Simulation summary

rev-vdW-DF2 predicts that NbH2Cp adsorbed on Si-terminated NbSi2(10-12) (remark: the surface itself rearranges) has a shortest Nb-Si distance (adsorbate Nb, surface Si) of 2.51 Å, a shortest niobium-niobium bond from adsorbate to surface of 2.96 Å, a shortest H-Nb distance (adsorbate H, surface Nb) of 1.95 Å, a largest Nb-C bond length inside the adsorbate of 2.41 Å, a longest C-C bond length in the adsorbate of 1.43 Å and a largest Nb-H bond length inside the adsorbate of 2.02 Å.